Simulation summary

1. WCsO3 (space group Pm-3m, #221): DFT-r2SCAN bulk modulus B 207 GPa